{"compound": "180° (110) wall between ferroelectric domains of Pca21 orthorhombic Hf₀.₅Zr₀.₅O₂", "system": "with the tetragonal pattern reversed and the polar layers in register, cations ordered in planes that alternate along c", "method": "HSE06 on r2SCAN+rVV10 geometries", "remark": "not checked against measurements", "domain wall energy [mJ/m²]": 202.2, "barrier for rigid one-step wall motion, O staying in its cation tetrahedron [mJ/m²]": 542.7}
{"compound": "gas-phase reaction Mo(Me-amd)3 → Mo(Me-amd)2 + Me-amd", "system": "Me-amd: N,N'-dimethylacetamidinato", "method": "a collision-limit estimate on r2SCAN-D4//PBE0-D3(BJ)", "remark": "not checked against measurements", "upper-bound log10 k(p→∞) at 200 °C, with k in s⁻¹": -17.1, "upper-bound log10 k(p→∞) at 300 °C, with k in s⁻¹": -10.7, "upper-bound log10 k(p→∞) at 400 °C, with k in s⁻¹": -6.1}
{"compound": "CoHCl(ads) → CoCl(ads) + H(ads) on the Co(0001) surface", "method": "harmonic transition-state theory on r2SCAN+rVV10//rev-vdW-DF2", "remark": "the same calculation in rev-vdW-DF2 missed its lab check on barriers", "lg(k_fwd/s⁻¹) at 200 °C": 12.9, "lg(k_fwd/s⁻¹) at 300 °C": 12.9, "lg(k_fwd/s⁻¹) at 400 °C": 13.0, "log10 of the site-normalized backward rate constant in s⁻¹ at unit coverages, 300 °C": 10.5}
{"compound": "gaseous HNC", "system": "name: hydrogen isocyanide", "method": "ωB97M-V//ωB97X-D3(BJ)", "contribution of carbon 2s atomic orbitals to the molecular orbital that loses an electron on vertical ionization [%]": 51, "contribution of carbon 2p atomic orbitals to the molecular orbital that loses an electron on vertical ionization [%]": 42, "r_rms (ionized orbital, vertical ionization) [angstrom]": 1.0}
{"compound": "In-Ga-O in the amorphous phase (In:Ga at. ratio 1:2)", "system": "Ga atom (bonded to 6 O; 3.93 Å from the defect) at interstitial H (charge -1; as a hydroxyl; nearest metals Ga at 2.5 Å, In at 2.6 Å, Ga at 2.6 Å, In at 2.8 Å and Ga at 2.9 Å)", "method": "r2SCAN meta-GGA", "remark": "not checked against measurements; a learned potential made the glass; metals trap two of the electrons, and in HSE06 such forms are almost never as stable as charge +1; includes a lasting rearrangement of the glass; without the cell's charged background, about 0.2 eV higher per unit of positive charge; with the core hole its sign may differ", "initial-state Ga 1s core-level shift (CLS) from the mean Ga binding energy in the defect-free film [eV]": -0.60, "change in the atom's initial-state Ga 1s binding energy on introducing the defect [eV]": -0.03}
{"compound": "amorphous In-Ga-Zn oxide (In:Ga:Zn = 2:1:1)", "system": "In atom (neighbours O at 2.06, 2.14, 2.21 and 2.30 Å; H at 1.78 Å; nearest metal In at 3.14 Å; 1.78 Å from the defect) at an O vacancy holding one H (charge -1; as H on metal; the missing O was bonded to 3 In and 1 Zn; nearest metals In at 2.0 Å, In at 2.1 Å, Zn at 2.3 Å, In at 2.5 Å and Zn at 3.3 Å)", "method": "r2SCAN meta-GGA", "remark": "such values missed their lab check, which had only other elements; a learned potential made the glass; it may ionize in a larger cell; metals trap two of the electrons, and in HSE06 such forms are almost never as stable as charge +1; includes a lasting rearrangement of the glass", "C_Q(¹¹⁵In) [MHz]": -416, "EFG asymmetry parameter η": 0.60}
{"compound": "TiN(111) slab capped by a complete O plane in place of the next N plane, with one O–H bond per three capping O atoms", "system": "C atom (in C6H20N3Sn, which has no bond to the surface; bonded to 3 H and N; one of 6 alike) of reacted Sn(NMe2)4 (split into C6H20N3Sn (with H2 from the slab, with no bond to the surface) and C2H7N (with H from the slab, with no bond to the surface)), adsorbed at an areal density of 1.08/nm²", "method": "r2SCAN ΔSCF on r2SCAN+rVV10 geometries", "remark": "not checked against measurements; an idealized termination; other products may be lower", "initial-state contribution to the C 1s core-level shift relative to C bonded to 3 H and N in gas-phase Sn(NMe2)4, after adding the work function of the adsorbate-free surface [eV]": 0.21}
{"compound": "Ir6Sn5B2", "space_group": "P-62m", "system": "r2SCAN structure", "method": "LAK + Boltzmann transport with a constant mean free path", "remark": "not checked against measurements", "[ρ(B) − ρ(0)]/ρ(0) (orbital, B ⊥ J, mean of three axes, Bλ = 100 T nm) [%]": 3.6, "[ρ(B) − ρ(0)]/ρ(0) (orbital, B ⊥ J, mean of three axes, Bλ = 1000 T nm) [%]": 99, "relative resistivity change from orbital motion in a longitudinal magnetic field, averaged over three axes at Bℓ = 100 T nm [%]": 2.1, "relative resistivity change from orbital motion in a longitudinal magnetic field, averaged over three axes at Bℓ = 1000 T nm [%]": 33}
{"compound": "ligand-exchange intermediate for SnCl₂(g) + BH₃(g) → SnHCl(g) + BH₂Cl(g)", "system": "2S+1 = 1, both reactant-side and product-side bonds present", "method": "ωB97X-D3(BJ)", "B-Cl bond distance (bond that forms during the reaction) [angstrom]": 1.97, "MBO of the B–Cl bond that forms in the reaction": 0.74}
{"compound": "N on O's site in amorphous In-Ga oxide (In:Ga = 1:1)", "system": "at an O site originally bonded to Ga at 1.85 Å, Ga at 1.88 Å, Ga at 2.04 Å, Fermi level at the conduction band minimum, against ½N2 and ½O2", "method": "HSE06 hybrid DFT", "remark": "a learned potential made the glass; not checked against measurements, and a related check on crystals missed; a single hole may be bound too weakly; one site in one model", "formation energy in charge state 0 [eV]": 4.59}
{"compound": "gaseous SbF5⁻", "system": "doublet, anion of: antimony pentafluoride", "method": "ωB97X-D3(BJ)", "zero-point energy [eV]": 0.258, "lowest normal-mode frequency (harmonic) [cm⁻¹]": 116, "highest harmonic vibrational frequency [cm⁻¹]": 634}
{"compound": "capture of a free electron by vapor-phase BCl₃(NH₃) with dissociation to BCl₃⁻ + NH₃", "method": "r2SCAN-D4//ωB97X-D3(BJ)", "remark": "not checked against measurements", "reaction threshold energy from thermochemistry at 0 K [eV]": 0.30}
{"compound": "NH₃ adsorbed on the Ru(0001) surface with 1.3 preadsorbed Cp ligands per nm²", "system": "cell cross-section 1.59 nm^2", "method": "rev-vdW-DF2", "d(N_ads–Ru_surf), shortest [angstrom]": 2.20, "intra-adsorbate N–H bond length [angstrom]": 1.02}
{"compound": "2H-WS₂", "system": "N at the S position complexed with Cl at the S position, 2H polytype, at the measured lattice, charge 0, C3v symmetry, local vibrational mode: the 2nd highest of 3", "method": "r2SCAN meta-GGA", "harmonic vibrational frequency [cm⁻¹]": 581, "ν̃_harm (¹⁴N → ¹⁵N at the defect's N) [cm⁻¹]": 563, "harmonic wavenumber (³⁷Cl in place of ³⁵Cl at a nearby Cl) [cm-1]": 580}
{"compound": "unimolecular gas-phase decomposition of MgCl(SH) to MgCl + SH", "method": "ωB97M-V//ωB97X-D3(BJ)", "remark": "not checked against measurements", "BDE at 0 K [eV]": 3.60}
{"compound": "amorphous Si₃N₄ network", "system": "one Kr atom, diffusion bottleneck of a single cell, in an Si7N7 ring, centered 1.59 Å from the closest atom of the guest-free glass, closest contact d(Kr–N) = 2.48 Å", "method": "PBE0-D3(BJ) on r2SCAN+rVV10 geometries", "remark": "not checked against measurements; a learned potential made the glass; bonds of the glass change", "bottleneck energy of the easiest permeation path through the glass, relative to the permeant in vacuum [eV]": 9.25, "diffusion energy barrier ΔE_diff (top of the easiest pathway through the glass, with the lowest-energy site as zero) [eV]": 7.64}